Computed values

Calculations on tetragonal Sc3Mg12Zr (P4/mmm, #123) with r2SCAN meta-GGA yield a Sc 3d PDOS per atom integrated over occupied states of 2.2, an occupied Sc 3d band center relative to the Fermi level of -0.82 eV, a Zr 4d PDOS per atom integrated over occupied states of 3.9 and an occupied Zr 4d band center relative to the Fermi level of -0.99 eV. With r²SCAN shifted to the HSE06 gap, we obtain for trigonal PbMgTeO6 (P-31c, #163) an ordinary index no at 589 nm (E ⊥ c) of 2.29 and a c-axis refractive index at 589 nm of 2.31. Calculations on tetragonal MnAl2Te4 (I-42m, #121) with r²SCAN+rVV10 yield a largest local spin moment inside an integration sphere of 4.35 Bohr magnetons. Calculations on triclinic KLi3TiO4 (P-1, #2) with r2SCAN meta-GGA yield a me* (25° from [1−11]) of 18 m0 and a me* (16° from [11−1]) of 30 m0. Calculations on C6H8Cl2N4 (C2/c) with r²SCAN+rVV10 yield a volume per atom of 11 Å^3/atom. With r2SCAN meta-GGA, we obtain for MoRuZn (I4mm) a NN Mo–Ru separation of 2.58 Å and a NN Ru–Zn separation of 2.65 Å. With r2SCAN meta-GGA, we obtain for Li15Pd4 (I-43d) a free-carrier plasma frequency of 3.08 eV, a root mean square (RMS) electron velocity on the Fermi surface of 4.45 ×10⁵ m/s and a ρ0 × λ of 24.3 ×10⁻¹⁶ Ω m². Calculations on monoclinic CuPtTe4 (P2/m, #10) with r²SCAN+rVV10 yield a B0 of 52 GPa.